Simulation summary

Compound	Space group	Case	Functional	Result
radium strontium cadmium antimonide RaSrCdSb2	Cmc2_1	-	DFT (r2SCAN)	hole conductivity effective mass (directional harmonic mean) 0.266 m_0
Fe3CoNi12 intermetallic	P4/mmm	-	DFT (PBEsol)	DOS near EF (about ±0.4 eV) 1.017 states/eV per atom; spin polarization P close to the Fermi level -65.50 %; G_VRH 110.4 GPa; E_VRH 285.0 GPa; C11 318.4 GPa; C12 181.8 GPa
Co4Sb4TeS3	P1	-	PBEsol+DMFT	theoretical E_gap 0.00 eV
silver manganese selenide AgMnSe2	P-3m1	neutral Mn(Ag), 36-atom supercell	DFT (LDA)	DOS near EF (about ±0.4 eV) 0.409 states/eV per atom; spin polarization P close to the Fermi level 75.39 %; cell spin magnetic moment 42 μ_B; largest local magnetic moment (spin contribution) 4.656 μ_B